Calculated properties

With optB88-vdW, we obtain for WMoSe4 in Pmma, #51 (remark: doubtful: it includes the strain energy of another functional's geometry) a ΔE_f of -0.5 eV/atom.
Calculations on Cd2HgSTe2 in Imm2, #44 with DFT (PBEsol) yield a ΔE_f of -0.3 eV/atom.
With DFT-LDA, we obtain for Zr2Sc2InGa in P-6m2, #187 a ΔE_f of -0.3 eV/atom.
Calculations on a nanosheet of HfTaSe2Te2 in Pm, #6 (1 layer thick) with PBE+D3(BJ) yield a ΔE_f of -0.7 eV/atom.
Calculations on a nanosheet of CdMnCl4 in C2/m, #12 (1 layer thick) with rev-vdW-DF2 yield a ΔE_f of -1.1 eV/atom.
With DFT (PBE), we obtain for SnGe3O8 in Pmmm, #47 a ΔE_f of -1.4 eV/atom.
Calculations on a nanosheet of InSbSTe2 in R3m, #160 (1 layer thick) with PET-OMat-S+D3(BJ) (machine-learned potential) yield a ΔE_f of -0.2 eV/atom.
Calculations on ScAl2InN4 in Pmmm with DFT (PBE) (remark: doubtful: it includes the strain energy of another functional's geometry) yield a ΔE_f of -0.8 eV/atom.
Calculations on Co2PtNiSi4 in Pm with DFT (PBEsol) yield a ΔE_f of -0.7 eV/atom.
Calculations on a nanosheet of In2GaS3 with DFT (PBEsol) (remark: doubtful: it includes the strain energy of another functional's geometry) yield a ΔE_f of -0.5 eV/atom.
With PBE+D3(BJ), we obtain for a nanosheet of CdCl2-type CdBr2 in R-3m, #166 (1 layer thick) a ΔE_f of -1.0 eV/atom.
With r2SCAN+rVV10, we obtain for TiS2 in P-3m1, #164 a ΔE_f of -1.6 eV/atom. Experiment gives it a formation enthalpy of -407.1 kJ/mol, or -1.406 eV/atom (hexagonal, 298 K).